Computed values

crystal; symmetry; system; theory; remark; result
Pb3CdSn2Te6; Pm, #6; neutral missing Sn atom (site 1 of 2), 24-atom cell, from the pure elements; TM; doubtful: it includes the strain energy of another functional's geometry; formation energy E_f 1.1 eV
Ta4InC2P; P-6m2; neutral P-on-C antisite, 32-atom cell, from the pure elements; PBEsol; -; formation energy E_f 1.7 eV
SiGe; Imm2, #44; Bi-for-Ge substitution (next to 4 Si), 1 in 16; LAK; -; substitutional energy 2.0 eV
CaPbTi2O6; Amm2, #38; -; HISS; -; "calculated largest gap near E_F 4.497 eV; calculated ε(lowest unoccupied) − ε(highest occupied) 4.497 eV"
Ti2Co2Cu; P4/mbm, #127; -; HISS; -; density of states N(E) averaged over approximately E_F ± 0.2 eV 0.440 states/eV per atom
SrMg2Ag4; -; film with its surfaces parallel to the (100) planes, about 11 Å thick (on the ordered crystal's own axes), with Pd for the outermost Ag; HSE06; -; vacuum work function 3.9 eV
tetragonal SrTiO3; I4/mcm; Ta substituting for Sr, 1 in 8; r2SCAN; doubtful: differences from other cells or methods may come from unequal k-meshes, smearings or other settings; maximum site-projected spin moment 0.286 μB
Sb4S3Te3; P2/m, #10; nanosheet, 2 layers; HSE06+D3(BJ); doubtful: the cells may differ in a second way, such as a distortion that only some of them made, so their differences needn't come from the stated change; calculated band gap 0.4 eV
Ta2NbRu; Fm-3m, #225; (110) face, 6.8 Å film; PBEsol; -; density of states N(E) averaged over approximately E_F ± 0.2 eV 1.081 states/eV per atom
Ca5Ir3O12; P-62m, #189; -; SevenNet-l3i5 (machine-learned potential); -; cell volume per atom 13 Å^3/atom
Pb4S3Se; P21/m, #11; (010) face, 8.4 Å film; HISS+SOC; -; electron affinity χ 3.5 eV
BaMgAg; I4/mmm, #139; -; r2SCAN; -; "a-axis lattice constant 4.752 angstrom; c lattice constant 16.89 angstrom; crystallographic density D_x 4.693 g/cm³; average nearest-neighbour interatomic distance 3.122 angstrom; minimum nearest-neighbour distance 2.902 angstrom"
Ga2Al4P3Sb3; Pm, #6; neutral Cu in an interstitial position, 48-atom cell; r2SCAN; -; largest displacement of a host atom 0.115 angstrom
cobalt monoaluminide; P3m1, #156; (11-20) face, 8.0 Å film; r2SCAN; -; "density of states N(E) averaged over approximately E_F ± 0.2 eV 0.551 states/eV per atom; spin polarisation of the electronic states near the Fermi level -32.73 %; maximum site-projected spin moment 1.847 μB"
Ti4MoBi; C2/m, #12; (010) face, 5.1 Å film; HSE06; doubtful: it includes the strain energy of another functional's geometry; surface energy per unit area 2.0 J/m²
MnNi14Sn; P4/mmm, #123; -; r2SCAN; -; "density of states N(E) averaged over approximately E_F ± 0.4 eV 0.997 states/eV per atom; spin polarisation of the electronic states near the Fermi level -64.92 %; maximum site-projected spin moment 3.723 μB"